Computed values

* tetragonal Mg₄CuGa intermetallic (space group No. 97): HSE03 volume 19.4 Å^3/atom
* SrCa2LaNi (space group P4/mmm), -2.25% biaxial strain in the (100) plane: PBEsol theoretical band gap 0.00 eV